Simulation summary

We ran r2SCAN molecular dynamics on the recoil ejection of F from the surface of F-modified Mo(110) (4.8 F nm⁻² added to the bare surface) (kick along the outward normal to the F atom, which has 3 F-Mo bonds to the surface and is outermost, 0.84 nm² cell at 0 K, one trajectory after a recoil of 5.613 eV) (remark: the fragment may still share charge with the slab where its flight was stopped) and found that its F kinetic energy perpendicular to the surface at 7.32 fs is 4.77 eV, its F kinetic energy perpendicular to the surface at 15.6 fs is 3.43 eV, its F kinetic energy perpendicular to the surface at 23.72 fs is 2.49 eV, its F kinetic energy perpendicular to the surface at 35.4 fs is 1.68 eV, its F kinetic energy perpendicular to the surface at 49.33 fs is 1.28 eV and its F kinetic energy perpendicular to the surface at 62.14 fs is 1.14 eV.

We ran B3LYP-D4/C-PCM on the cleavage of the Al–P bond by HBr in water for the Al(OH)₂(H₂O)-PH₂ cluster model of AlP (3 further explicit waters, etchant at 1 mol/L, its parts already together, a path on which the metal first binds the new group) (remark: this method missed its lab check; the metal has fewer neighbors than in many solids, so may react far more easily than its film; the metal may hold too few waters; ωB97M-V's barriers on metals are below measured ones) and found that its rise in G at 25 °C evaluated between the same two points as the ωB97M-V barrier is 34.0 kJ mol⁻¹.

When the band of the antisymmetric Mo-N stretch of N bonded to two C and Mo (mixed with the symmetric N-C stretch of CH3 bonded to N; rock of CH3 bonded to N; one mode per cell) at the reacting site after the step O-Mo(NMe2)3* → O-MoH(NMe2)2* + MeN=CH2 (earlier: Mo(NMe2)4 binds at O-H and loses NMe2 as HNMe2) on α-cristobalite SiO2(101) with 4.9 single silanols per nm² (1.6 nm² cell) is calculated with r2SCAN+rVV10 (remark: not checked against measurements; the product may have lower forms), the IR intensity per cell with the field normal to the surface is 1.1 km/mol.

We ran PBEsol on HSE06 geometries on cadmium replacing silicon in zincblende Si₀.₅Ge₀.₅ (F4̄3m) (an ordered alloy, charge -1, spin 1/2, about Cs symmetry, nucleus: Si with 4 Ge at 2.38 to 2.41 Å, 6.24 Å from the atom with the most spin) (remark: sensitive to the k-mesh) and found that its spin-up minus spin-down electron count in the atom's Voronoi cell is 0.019 electrons.

We ran ωB97M-V//ωB97X-D3(BJ) on the bimolecular gas-phase abstraction step GeH₃ + PtCl₂(CO)₂ → GeH₃Cl + PtCl(CO)₂ (remark: this method missed its lab check on transition metals' reaction enthalpies; strong spin-orbit coupling is left out) and found that its 298 K reaction enthalpy is -88.2 kJ mol⁻¹, its Gibbs free energy of reaction at 100 °C and 1 bar is -97.7 kJ mol⁻¹, its Gibbs free energy of reaction at 200 °C and 1 bar is -100.1 kJ mol⁻¹, its Gibbs free energy of reaction at 300 °C and 1 bar is -102.4 kJ mol⁻¹ and its Gibbs free energy of reaction at 400 °C and 1 bar is -104.7 kJ mol⁻¹.

We ran r2SCAN on an O atom (bonded to 3 In; 3.65 Å from the defect) at an O vacancy with one H 2.6 Å away (charge -1; as H on metal; the missing O was bonded to 3 In; the metals nearest to the vacant site are In at 1.9 Å, In at 2.2 Å, In at 2.3 Å, In at 2.9 Å and Zn at 3.2 Å) in amorphous In-Ga-Zn oxide (In:Ga:Zn = 10:1:1) (remark: such values missed their lab check; a learned potential made the glass; it may ionize in a larger cell; metals trap two of the electrons, and in HSE06 such forms are almost never as stable as charge +1) and found that its C_Q(¹⁷O) is 3.54 MHz and its η (EFG) is 0.19.

When the etch step (*C)3Si(OH) + H2O(g) → (*C)2Si(OH)2 + *CH (H2O breaking the Si-C back bond) on (0001)-oriented 4H-SiC in which every outermost silicon atom carries one hydrogen atom (0.98 nm² cell) is calculated with r2SCAN+rVV10 (remark: on the hexagonally stacked one of this polytype's two terraces), the highest occupied orbital energy of the initial slab on the absolute vacuum scale is -6.02 eV, the lowest unoccupied orbital energy of the initial slab on the absolute vacuum scale is -3.20 eV and the change in outward dipole moment per cell from the initial surface to the transition state is 0.26 e Å.

We ran G0W0@ωB97X-D3(BJ)//ωB97X-D3(BJ) on gaseous Ta(NtBu)Br3 (name: tribromo(tert-butylimido)tantalum) (remark: not checked against measurements) and found that its EB of occupied level 1 (numbered from the HOMO, degenerate levels grouped) is 9.7 eV, its EB of occupied level 2 (numbered from the HOMO, degenerate levels grouped) is 10.7 eV, its EB of occupied level 3 (numbered from the HOMO, degenerate levels grouped) is 11.3 eV, its EB of occupied level 4 (numbered from the HOMO, degenerate levels grouped) is 11.4 eV, its EB of occupied level 5 (numbered from the HOMO, degenerate levels grouped) is 11.8 eV and its EB of occupied level 6 (numbered from the HOMO, degenerate levels grouped) is 12.5 eV.

When gaseous InMe2(CH2SiMe3) (name: dimethyl(trimethylsilylmethyl)indium) is calculated with G0W0@ωB97X-D3(BJ)//ωB97X-D3(BJ) (remark: not checked against measurements), the EB of occupied level 2 (numbered from the HOMO, degenerate levels grouped) is 9.2 eV, the EB of occupied level 3 (numbered from the HOMO, degenerate levels grouped) is 10.7 eV, the EB of occupied level 4 (numbered from the HOMO, degenerate levels grouped) is 11.1 eV, the EB of occupied level 5 (numbered from the HOMO, degenerate levels grouped) is 12.7 eV, the EB of occupied level 6 (numbered from the HOMO, degenerate levels grouped) is 13.5 eV and the EB of occupied level 7 (numbered from the HOMO, degenerate levels grouped) is 13.7 eV.

We ran PBEsol on Si diffusion along the Σ17 (530)[001] symmetric tilt grain boundary in bcc W (remark: the same calculation in r2SCAN missed its lab check) and found that its segregation energy from the W lattice interior, most stable bulk site as reference (negative = stable segregation) is -1.05 eV.

When the vacancy-scandium pair (v(O)–Sc(Hf)) in baddeleyite-type HfO₂ (on the O site with 3 Hf neighbours at a mean 2.08 Å, net spin 0 μB at charge +1 and 1 μB at charge 0, in a metastable form at charge 0) is calculated with r2SCAN (remark: such barriers missed their lab check, and real ones can be far lower), the electron capture barrier from Marcus theory (initial charge state +1) is 0.00 eV.

When the reaction Al(N(CH3)2)2(Cp)* → Al(N(CH3)2)2* + (Cp)* on Al-terminated D023-ZrAl3(110) is calculated with rev-vdW-DF2, the transition-state Al–C bond length for the bond being broken is 2.48 Å, the magnitude of the imaginary vibrational wavenumber at the saddle point, slab kept rigid is 78 cm-1, the net QTAIM charge on the adsorbate in the transition state is -1.38 e and the ΔZPE‡ (forward) is -0.05 eV.